Simulation summary

tetragonal GaAl2P3 in I-4m2, -1% biaxial strain parallel to (100) by GFN1-xTB (tight binding) → strain-induced change in total energy 1.868 meV per atom, average in-plane stress (tensile positive) -1.420 GPa
monoclinic Nb4As3P in C2, +0.8% biaxial strain parallel to (010) by DFT (PBEsol) → strain-induced change in total energy 2.221 meV per atom, average in-plane stress (tensile positive) 2.767 GPa
orthorhombic TlBiMo2O6 in Pmm2, +3% equibiaxial strain in (100), other strain components zero by rev-vdW-DF2 (remark: doubtful) → strain-induced change in total energy 26.66 meV per atom
tetragonal TaAs in I41md, +1% biaxial strain parallel to (001) by DFT (PBEsol) → strain-induced change in total energy 3.174 meV per atom, average in-plane stress (tensile positive) 3.262 GPa